First-principles data

wurtzite GaN [P63mc], nitrogen–gallium divacancy (VN–VGa), charge +2, spin 1, about Cs symmetry, nucleus: N with 4 Ga at 1.94 to 1.95 Å, 3.0 Å from the atom with the most spin, mean of 2 alike by HSE06 -> smallest-magnitude principal value of the ¹⁴N hyperfine tensor 0.91 MHz, ¹⁴N principal hyperfine coupling constant (middle by magnitude) 0.92 MHz, A(¹⁴N) principal value (largest in magnitude) 4.04 MHz, core contribution to A_iso(¹⁴N) -0.98 MHz
2H-AlN, complex of H at an interstitial site and a missing Al atom (H_i–v_Al), charge 0, spin 1, about Cs symmetry, nucleus: N with 3 Al at 1.83 to 1.84 Å, 3.35 Å from the atom with the most spin by HSE06 -> smallest-magnitude principal value of the ¹⁴N hyperfine tensor 4.06 MHz, ¹⁴N principal hyperfine coupling constant (middle by magnitude) 4.57 MHz, A(¹⁴N) principal value (largest in magnitude) 20.8 MHz, core contribution to A_iso(¹⁴N) -5.64 MHz
beta-Si3N4 [P63/m], complex of a C dopant on a N site and a B dopant on a Si site (CN–BSi), charge -1, spin 1/2, on the N site with 3 Si at a mean 1.73 Å, about Cs symmetry, nucleus: N with 3 Si at 1.72 to 1.74 Å, 2.92 Å from the atom with the most spin, mean of 2 alike by HSE06 -> smallest-magnitude principal value of the ¹⁴N hyperfine tensor 1.96 MHz, ¹⁴N principal hyperfine coupling constant (middle by magnitude) 2.01 MHz, A(¹⁴N) principal value (largest in magnitude) 4.29 MHz, core contribution to A_iso(¹⁴N) -0.54 MHz